compound, space group, method, "electrons per atom (filled shells, K 3p)", "band centre from the valence band top (filled shells, K 3p) [eV]", "electrons per atom (filled shells, Cu 3d)", "band centre from the valence band top (filled shells, Cu 3d) [eV]", "electrons per atom (filled shells, Ga 4s)", "band centre from the valence band top (filled shells, Ga 4s) [eV]"
KCuGaF6, #62, r2SCAN+U, 6.0, -10.36, 9.1, -2.62, 0.4, -6.12